DFT results

DD-PBE0 on HSE06 geometries run on monoclinic HfO2 (P21/c), W on Hf's site next to Y on Hf's site, charge -1, spin 1, about C1 symmetry, nucleus: Hf with 7 O at 2.05 to 2.25 Å, 3.41 Å from the atom with the most spin finished: spin density integrated over the atom's Voronoi cell = 0.004 electrons
HISS run on oxygen vacancy near the interface between amorphous Al2O3 and ZnO(11-20), at a depth of 4.2 Å in amorphous Al2O3 from interface 2, 3-fold coordinated by Al (remark: one site in one model; a metastable level in HSE06; the same calculation in HSE06 missed its lab check) finished: thermodynamic charge-state transition energy (+1/0) from the valence band top of ZnO = 3.28 eV
r2SCAN+rVV10 run on hydroxylated hexagonal La2O3(0001) (10.0 OH/nm²), Cl atom (bonded to 3 La of the surface; accepting an H bond from O) of reacted SiHCl3 (split into Cl2HSi (on O) and Cl (on La)), adsorption density 0.83 nm⁻² (remark: one of several forms of this termination; the surface is metastable, as it has a lower form; other products may be lower) finished: shortest Cl–La_surf bond distance = 3.06 Å, d_max(Cl–La_surf) = 3.14 Å, d(H···A) of the H-bond accepted from O = 2.51 Å, height above the topmost non-hydrogen atom of the adsorbate-free surface = 0.3 Å
HSE06 ΔSCF on r2SCAN geometries run on a-InZnO (In:Zn = 2:1), O atom (neighbours In at 2.07 Å (which has 5 O), In at 2.13 Å (5 O), In at 2.17 Å (5 O), In at 2.42 Å (6 O); 3.99 Å from the defect) at an O vacancy (charge +2; the missing O was bonded to 2 In and 1 Zn; nearest metals Zn at 1.5 Å, In at 2.1 Å, Zn at 2.7 Å, In at 2.9 Å and Zn at 3.1 Å) (remark: not checked against measurements; a learned potential made the glass; without the cell's charged background, about 0.2 eV higher per unit of positive charge) finished: XPS chemical shift ΔE_b of the O 1s level relative to its mean in the defect-free film = -0.18 eV
r2SCAN on r2SCAN+rVV10 geometries run on (0001)-oriented wurtzite-phase ZnO, surface-hydroxylated to 5.6 bridging OH groups/nm², C atom (in C10H14InO4; bonded to 3 H and C; one of 4 alike) of the adsorbed product of the step O-H* + In(acac)3 → O-In(acac)2* + Hacac, adsorption density 0.92 nm⁻² (remark: the slab has an unscreened polarization field; the product may have lower forms) finished: ground-state partial charge on C from Bader analysis = 0.01 e, Bader charge of C with the core hole (hole charge included) = -1.08 e, change in adsorbate Bader electron population from the ground state to the core-hole state (overestimates electron transfer) = 0.12, range (max − min) of C 1s shifts over like atoms in the initial-state approximation = 0.13 eV
r2SCAN+rVV10 run on Si0.5Ge0.5(100)-2×1 with one F saturating the dangling bond of each dimer atom, etch step (*Ge)(*Si)(*SiF)GeF + HF(g) → (*Ge)(*SiF)GeF2 + *SiH (HF breaking the Ge-Si back bond), Ge with F at 1.75 Å, Si at 2.40 and 2.47 Å and Ge at 2.44 Å in the initial state, 2.40 Å bond ruptured, 1.22 nm² per cell (remark: one random arrangement of the alloy) finished: zero-point vibrational energy (ZPVE) correction to the barrier height from the adsorbed state = -0.13 eV, vibrational zero-point correction to the saddle-point energy relative to the infinitely separated reactants = -0.06 eV, ZPE correction to E_ads (before reaction) = 0.07 eV, vibrational zero-point correction to the product energy with respect to the infinitely separated reactants = 0.01 eV
r2SCAN with semicore states run on amorphous In-Ga oxide (In:Ga = 1:2), Ga atom (bonded to 4 O at 1.84 to 1.91 Å), defect-free, quenched sample 4 (remark: such values missed their lab check; a learned potential made the glass) finished: ⁷¹Ga quadrupolar coupling constant C_Q = 21.0 MHz
r2SCAN run on romarchite (tin(II) oxide), H–H complex (H_i–H_i), charge +2, C1 symmetry, atom: the defect's H with the longer distance to its nearest O, with 1 O as neighbours (remark: the structure may be metastable in r2SCAN) finished: Einstein frequency along the stiffest axis (all other atoms fixed) = 3148 1/cm, ν̃_E (intermediate-stiffness axis, all other atoms fixed) = 1023 1/cm, lowest principal Einstein frequency of the atom with the rest of the lattice held fixed = 811 1/cm
r2SCAN+rVV10 run on clean RuAl(110), etch step CF4(g) → CF3 (on 2 Ru) + F (on 1 Al and 1 Ru) (CF4 breaking its C-F bond), surface unit cell of 1.00 nm² (remark: not checked against measurements; r2SCAN+rVV10's magnetism here may be an artefact) finished: energy barrier from the adsorbed state = 1.55 eV, transition state energy with respect to the separated reactants = 1.32 eV, highest overall barrier between any state and a later state on the energy profile = 1.55 eV
HSE06 (partly with r2SCAN force constants) + T-matrix and Boltzmann transport run on indium mononitride, C at the N position (C_N), charge state 0, 1 unpaired electron, defect density 1e20 cm⁻³, isotropic average (remark: the same calculation in r2SCAN missed its lab check; leaves out scattering by the defect's spin or reorientation; rough, as its electronic state depends on the k-points) finished: lattice contribution to the thermal conductivity at 200 K = 62.4 W/m·K, lattice contribution to the thermal conductivity at 400 K = 40.2 W/m·K, lattice contribution to the thermal conductivity at 600 K = 29.4 W/m·K
optB88-vdW//rev-vdW-DF2 run on HF on Mo3Si(110) with Si termination and an F precoverage of 14.8 per nm², 1.35 nm² surface supercell (remark: the same calculation in rev-vdW-DF2 missed its lab check on clean surfaces; the surface itself rearranges; the layer rearranges into a lower form than its reference; may include a further rebuilding of the surface) finished: binding energy to the surface (negative if bound) = -0.27 eV, change in adsorption energy relative to the clean surface (positive = weaker binding) = -0.01 eV
TASK run on O monovacancy close to the am-Al2O3/beta-Ga2O3(-201) heterointerface, at a depth of 3.7 Å in amorphous Al2O3 from interface 1, 3-fold coordinated by Al (remark: one site in one model; a lower structure may be missing; the same calculation in HSE06 missed its lab check) finished: ε(+2/0) above the β-Ga2O3 valence band maximum = 3.73 eV
HSE06 run on interstitial oxygen in amorphous indium gallium zinc oxide (In:Ga:Zn = 1:2:1), mean value over the sites (remark: a learned potential made the glass; not checked against measurements; it may sooner change its charge at some sites; a lower hop is often missed) finished: lowest single-hop barrier (charge -2, the spare oxide ion moves on) = 0.90 eV
RPBE//rev-vdW-DF2 run on the reaction cyclo[CH2CH2CHCHCH]* → CpH* + H* on Rh(100) (remark: not checked against measurements) finished: energy change of the surface reaction, each species adsorbed on its own = -0.33 eV
rev-vdW-DF2 with HSE06 band edges run on rhombohedral dibismuth tritelluride (R-3m), Au in an interstitial position (Au_i), μ_i = μ_i(pure element) for every species (remark: a lower state may be missing; not checked against measurements) finished: defect formation enthalpy with the Fermi energy at midgap = 0.83 eV, defect charge state q (E_F at midgap) = 1 e
r2SCAN+rVV10 run on H-terminated Si(100)-(2×1) with one H per dimer atom, reaction Si-H* + Mg(EtCp)2 → Si-Mg(EtCp)* + EtCpH (ligand exchange on a hydrogen-ended surface), 1.18 nm² surface cell finished: TS bond length of the new H-C bond = 1.45 Å, TS bond length of the new Mg-Si bond = 3.00 Å, TS bond length of the scissile Si-H bond = 1.78 Å, Mg-C distance at the transition state (a bond that the reaction breaks, shortest of 5) = 2.33 Å, Mg-C distance at the transition state (a bond that the reaction breaks, longest of 5) = 3.12 Å, lower bound on the magnitude of the TS imaginary frequency = 837 1/cm